Calculated properties

Ga2Al3O8 in C2/m was studied in SevenNet-0 (machine-learned potential), where its bulk modulus equals 161 GPa.